Computed values

[r2SCAN+rVV10] CaCO3·H2O [P31]: ΔEf = -1.95 eV atom⁻¹
[r2SCAN+rVV10] Cu2HgI5 [P1]: ΔEf = -0.18 eV atom⁻¹
[DFT (r2SCAN)] Ti5In4Ga [P4/mmm]: ΔEf = -0.31 eV atom⁻¹
[DFT (r2SCAN)] Fe2PdSe4 [C2/m]: ΔEf = -0.32 eV atom⁻¹
[DFT (r2SCAN)] Pt2S3Sn [P-3m1]: ΔEf = -0.43 eV atom⁻¹
[DFT (r2SCAN)] Cu3Mn2Sb4 [P63/mmc]: ΔEf = -0.01 eV atom⁻¹
[DFT (r2SCAN)] Pr2Fe17C3 [R-3m]: ΔEf = 0.01 eV atom⁻¹
[DFT (r2SCAN)] MgTl2Yb [Fm-3m]: ΔEf = -0.35 eV atom⁻¹
[DFT (r2SCAN)] MoPt12Zn3 [P4/mmm]: ΔEf = -0.37 eV atom⁻¹
[r2SCAN+rVV10] AuBi2CuEu2 [P3m1]: ΔEf = -0.71 eV atom⁻¹
[DFT (r2SCAN)] PtZr4 [I4/m]: ΔEf = -0.44 eV atom⁻¹
[DFT (r2SCAN)] BaPdGe2Si [I4mm]: ΔEf = -0.55 eV atom⁻¹
[r2SCAN+rVV10] AuLaSrTe3 [Pnma]: ΔEf = -1.46 eV atom⁻¹
[DFT (r2SCAN)] NiIn5 [Pmma]: ΔEf = -0.07 eV atom⁻¹
[DFT (r2SCAN)] LaMgSi [C2/m]: ΔEf = -0.54 eV atom⁻¹
[DFT (r2SCAN)] AgAuAl [I4mm]: ΔEf = -0.20 eV atom⁻¹
[DFT (r2SCAN)] Al12CoFe [Amm2]: ΔEf = -0.15 eV atom⁻¹
[r2SCAN+U+rVV10] Cs2I5Ti [I4mm]: ΔEf = -1.34 eV atom⁻¹
[r2SCAN+U] CoF8NaNi2 [Cmmm]: ΔEf = -2.37 eV atom⁻¹
[r2SCAN+rVV10] ScPSe2S2 [P-1]: ΔEf = -0.97 eV atom⁻¹
[r2SCAN+U] CrF6NaZn [P-31c]: ΔEf = -2.92 eV atom⁻¹
[DFT (r2SCAN)] Li2PdAl [F-43m]: ΔEf = -0.51 eV atom⁻¹
[DFT (r2SCAN)] Co2NiPd6 [C2/m]: ΔEf = 0.01 eV atom⁻¹
[r2SCAN+rVV10] BaFGaSb [P4/nmm]: ΔEf = -1.94 eV atom⁻¹
[DFT (r2SCAN)] La2Rh3CuAl4 [P-4m2]: ΔEf = -0.77 eV atom⁻¹
[r2SCAN+rVV10] GeS4Sr2 [Ama2]: ΔEf = -1.65 eV atom⁻¹
[DFT (r2SCAN)] Nb6PtSn [Pm-3]: ΔEf = -0.30 eV atom⁻¹
[DFT (r2SCAN)] MoCo2Rh [Cmcm]: ΔEf = -0.03 eV atom⁻¹
[r2SCAN+U] F5Li5MnO [P-6m2]: ΔEf = -2.92 eV atom⁻¹
[DFT (r2SCAN)] Ag3Ba6Pt [P21/c]: ΔEf = -0.34 eV atom⁻¹
[DFT (r2SCAN)] C3EuNa3O9 [Ama2]: ΔEf = -2.05 eV atom⁻¹
[DFT (r2SCAN)] AgIn5Zr2 [Pbam]: ΔEf = -0.35 eV atom⁻¹